Calculated properties

Al$_3$PAsSb in Imm2, orthorhombic | PET-MAD-S 1.6+D3(BJ) (machine-learned potential) | Debye temperature Θ$_D$ from the average sound velocity: 369.1 K